{"compound": "rhombohedral Al4CdP4Te", "space_group": "R3m, No. 160", "method": "DFT (LDA)", "average volume per atom [Å³/atom]": 22}